Calculated properties

compound; space group; case; theory; remark; result
Na2Ca2C3O9; Amm2; Ge substituting for C (site 1 of 2), 1 in 6; r2SCAN+rVV10; -; substitution energy 1.66 eV
ordered Hg0.6Zn0.4Te; C2; (100) surface plane, d_slab = 5.0 Å; HSE06; -; "average distance from each atom to its closest neighbor 2.617 angstrom; film thickness (nucleus to nucleus) 4.589 angstrom; shortest interatomic distance 2.513 angstrom"
La2Zr2O5Te2; I4/mmm; (101) surface plane, d_slab = 4.1 Å; HISS; doubtful: it includes the strain energy of another functional's geometry; surface energy per unit area 0.79 J/m2
IrAl5; I4/mcm; neutral Ir interstitial, 48-atom host supercell; r2SCAN; -; maximum host-atom displacement Δr_max 0.203 angstrom